First-principles data

Calculations on a neutral strontium monovacancy (V_{Sr}) (12-fold site) in Pd4Sb4Sr3 (space group #47) (33-atom cell) with HISS yield a DOS within ~0.4 eV of EF of 0.253 states/eV per atom.
Calculations on strontium substituting for hafnium (Sr_{Hf}) in rock salt hafnium(IV) carbide (1 in 16) with TM yield a DOS within ~0.4 eV of EF of 0.229 states/eV per atom.
With DFT (r2SCAN), we obtain for a neutral Al vacancy (next to 6 Al and 6 Ti) in TiAl2 (space group I41/amd) (24-atom cell) a DOS within ~0.4 eV of EF of 0.474 states/eV per atom.
Calculations on Ge4InNi3Y2 (space group #115) with SG4 yield a DOS within ~0.4 eV of EF of 0.384 states/eV per atom.
With hybrid DFT (HSE06), we obtain for a neutral zinc-on-aluminum antisite defect (Zn_{Al}) (site 3 of 3) in Al4Ca2PdZn3 (space group #115) (30-atom cell) (remark: doubtful) a DOS within ~0.4 eV of EF of 0.399 states/eV per atom.
With DFT (r2SCAN), we obtain for Au substituting for Ni (16-fold site) in NbNi5 (space group F-43m) (5% Au) a DOS within ~0.4 eV of EF of 0.792 states/eV per atom.
With HISS, we obtain for Ti4InSnC2 (space group P-6m2) a DOS within ~0.4 eV of EF of 0.302 states/eV per atom.
Calculations on SnPt3Se8 (space group P-3m1) with DFT (LDA) yield a DOS within ~0.4 eV of EF of 0.212 states/eV per atom.
Calculations on a neutral zirconium monovacancy (V_{Zr}) (site 2 of 5) in HfMg3Zr12 (space group #123) (32-atom cell) with HISS yield a DOS within ~0.4 eV of EF of 0.853 states/eV per atom.
With DFT (r2SCAN), we obtain for Li substituting for Au in Mn2AuC (space group R-3m) (25% Li) a DOS within ~0.4 eV of EF of 0.389 states/eV per atom, a spin polarization near EF of -48.35 %, a net magnetic moment of the simulation cell (spin only) of 22.43 μB and a max. atomic spin moment ms of 2.936 μB.
Calculations on CoFe6Ni (space group #123) with DFT-PBEsol yield a DOS within ~0.4 eV of EF of 0.918 states/eV per atom, a spin polarization near EF of -30.40 %, a max. atomic spin moment ms of 2.589 μB, a magnetocrystalline anisotropy per atom (positive favours an easy axis over an easy plane) of -0.001 meV atom⁻¹, a magnetocrystalline anisotropy energy per unit volume (positive values favor an easy axis) of -0.021 MJ/m³ and an orbital magnetic moment of the most magnetic element of 0.046 μB.
With hybrid DFT (HSE06), we obtain for Ga2HfPd3 (space group #164) a DOS within ~0.4 eV of EF of 0.344 states/eV per atom.
With DFT-PBEsol, we obtain for a neutral germanium-on-nickel antisite defect (Ge_{Ni}) (site 4 of 5) in GeNi14V (space group #123) (32-atom cell) a DOS within ~0.4 eV of EF of 1.393 states/eV per atom, a spin polarization near EF of -21.36 %, a net magnetic moment of the simulation cell (spin only) of 5.174 μB and a max. atomic spin moment ms of 0.484 μB.
Calculations on boron substituting for carbon (B_{C}) (next to 2 Nb and 4 Zr) in C4NbZr3 (space group #65) (4.17% B) with mBEEF yield a DOS within ~0.4 eV of EF of 0.212 states/eV per atom.
Calculations on AsIn7Sb6 (space group #8) with vdW-DF2 yield a DOS within ~0.4 eV of EF of 0.080 states/eV per atom.
With DFT-PBEsol, we obtain for C3Hf5N3Zr (space group #38) a DOS within ~0.4 eV of EF of 0.222 states/eV per atom.
Calculations on chromium substituting for iron (Cr_{Fe}) (8-fold site) in Al6Fe5 (space group #12) (1 in 15) with vdW-DF2 yield a DOS within ~0.4 eV of EF of 0.976 states/eV per atom, a spin polarization near EF of -33.33 %, a net magnetic moment of the simulation cell (spin only) of 10.9 μB and a max. atomic spin moment ms of 2.429 μB.
Calculations on bromine substituting for sulfur (Br_{S}) (site 7 of 7) in Mo3S7TeV (space group #6) (1 in 14) with r2SCAN+D3(BJ)-ATM yield a DOS within ~0.4 eV of EF of 0.224 states/eV per atom.
With DFT-PBEsol, we obtain for manganese substituting for platinum (Mn_{Pt}) in L10 CoPt (25% Mn) a DOS within ~0.4 eV of EF of 1.297 states/eV per atom, a spin polarization near EF of -30.52 %, a net magnetic moment of the simulation cell (spin only) of 11.28 μB and a max. atomic spin moment ms of 3.271 μB.
With MS-B86bl, we obtain for N3Ti4 (space group #139) a DOS within ~0.4 eV of EF of 0.518 states/eV per atom.
Calculations on a neutral native ruthenium interstitial (Ru_{i}) in As2LaRhRu (space group #119) (25-atom cell) with r2SCAN-L yield a DOS within ~0.4 eV of EF of 0.549 states/eV per atom.
Calculations on AgAs4Cu3La2 (space group #115) with DFT-PBEsol yield a DOS within ~0.4 eV of EF of 0.228 states/eV per atom.
Calculations on Cd substituting for Mg in Mg2Rh5ZnB2 (space group P4/mbm) (1 in 8) with r2SCAN+SOC yield a DOS within ~0.4 eV of EF of 0.319 states/eV per atom.
Calculations on a neutral tantalum-on-molybdenum antisite defect (Ta_{Mo}) (site 2 of 2) in ordered Ta0.5Nb0.5MoS4 (space group #25) (24-atom cell) with rev-vdW-DF2 yield a DOS within ~0.4 eV of EF of 0.505 states/eV per atom.